{"formula": "monoclinic SbNTe", "sg": "P21/c", "case": "(001) plane strained biaxially by +1%", "xc": "DD-RSH-CAM+SOC", "remark": "doubtful: the cells may differ in a second way, such as a distortion that only some of them made, so their differences needn't come from the stated change", "calculated energy gap [eV]": 1.19}
{"formula": "hexagonal Zr2GaC (zirconium gallium carbide)", "sg": "P63/mmc", "xc": "r2SCAN+SOC", "calculated energy gap [eV]": 0.00}